DFT results

harmonic transition-state theory on r2SCAN+rVV10//rev-vdW-DF2 predicts that the reaction Al(C2H5)(acac)* → Al(C2H5)* + acac* on Al-terminated RuAl(100) (acac: acetylacetonate) (remark: the same calculation in rev-vdW-DF2 missed its lab check on barriers; only an estimate, as no saddle converged) has a log10 of the forward rate constant in s⁻¹ (200 °C) of -12.5, a log10 of the forward rate constant in s⁻¹ (300 °C) of -7.5, a log10 of the forward rate constant in s⁻¹ (400 °C) of -4.0 and a log10 of the backward rate constant in s⁻¹ (300 °C, per site at unit coverages) of 11.9.

harmonic transition-state theory on rev-vdW-DF2 predicts that the reaction Ir(MeCp)(chd)* + O* → Ir(cyclo[C(CH2)CHCHCHCH])(chd)* + OH* on Ir(111) precovered with 7.4 O per nm² (1.61 nm² cell, chd: 1,3-cyclohexadiene) (remark: this method missed its lab check on clean surfaces' barriers; an adsorbed state may be short-lived; may be too fast, as any rise to the separated fragments isn't counted) has a log10 of the forward rate constant in s⁻¹ (200 °C, per site at unit coverages) of 2.7, a log10 of the forward rate constant in s⁻¹ (300 °C, per site at unit coverages) of 4.6 and a log10 of the forward rate constant in s⁻¹ (400 °C, per site at unit coverages) of 5.9.

harmonic transition-state theory on rev-vdW-DF2 predicts that BH₂(a) → BH(a) + H(a) on the Ru(0001) facet (remark: this method missed its lab check on barriers) has a log10 of the forward rate constant in s⁻¹ (200 °C) of 12.2, a log10 of the forward rate constant in s⁻¹ (300 °C) of 12.5, a log10 of the forward rate constant in s⁻¹ (400 °C) of 12.8 and a log10 of the backward rate constant in s⁻¹ (300 °C, per site at unit coverages) of 11.4.

harmonic transition-state theory on r2SCAN+rVV10//rev-vdW-DF2 gives the CH₃N* → CH₃* + N* step on the Al-terminated γ-TiAl(110) slab (remark: the same calculation in rev-vdW-DF2 missed its lab check on barriers; the slab's lower magnetic state isn't used) a log10 of the forward rate constant in s⁻¹ (200 °C) of 1.1, a log10 of the forward rate constant in s⁻¹ (300 °C) of 3.2 and a log10 of the forward rate constant in s⁻¹ (400 °C) of 4.7.

harmonic transition-state theory on RPBE//rev-vdW-DF2 predicts that the reaction AlCl3I* → AlCl3* + I* on Al/Sc-terminated Al3Sc(111) has a log10 of the forward rate constant in s⁻¹ (200 °C) of 9.9, a log10 of the forward rate constant in s⁻¹ (300 °C) of 10.3, a log10 of the forward rate constant in s⁻¹ (400 °C) of 10.6 and a log10 of the backward rate constant in s⁻¹ (300 °C, per site at unit coverages) of 5.1.

harmonic transition-state theory on r2SCAN+rVV10//rev-vdW-DF2 predicts that decomposition of adsorbed CHCC to adsorbed CH and adsorbed C2 on the Mo(110) surface (remark: the same calculation in rev-vdW-DF2 missed its lab check on barriers) has a log10 of the forward rate constant in s⁻¹ (200 °C) of 8.2, a log10 of the forward rate constant in s⁻¹ (300 °C) of 9.1, a log10 of the forward rate constant in s⁻¹ (400 °C) of 9.7 and a log10 of the backward rate constant in s⁻¹ (300 °C, per site at unit coverages) of 0.2.

harmonic transition-state theory on r2SCAN+rVV10//rev-vdW-DF2 predicts that the reaction AlCl2* → AlCl* + Cl* on Rh(211) (remark: the same calculation in rev-vdW-DF2 missed its lab check on barriers; the slab's lower magnetic state isn't used) has a log10 of the forward rate constant in s⁻¹ (200 °C) of 11.7, a log10 of the forward rate constant in s⁻¹ (300 °C) of 11.8, a log10 of the forward rate constant in s⁻¹ (400 °C) of 11.9 and a log10 of the backward rate constant in s⁻¹ (300 °C, per site at unit coverages) of 8.5.

harmonic transition-state theory on RPBE//rev-vdW-DF2 gives the reaction MoCl5* → MoCl4* + Cl* on Si-terminated tetragonal MoSi2(112) precovered with 16.9 Si per nm² (1.24 nm² cell) (remark: the surface itself rearranges; the layer rearranges into a lower form than its reference; the layer has a lower arrangement that the search missed; counts from the reactant's rearranged layer; the top may be too high, as its layer is in a higher form than the reactant's; may be too fast, as any rise to the separated fragments isn't counted) a log10 of the forward rate constant in s⁻¹ (200 °C) of 5.1, a log10 of the forward rate constant in s⁻¹ (300 °C) of 6.5 and a log10 of the forward rate constant in s⁻¹ (400 °C) of 7.4.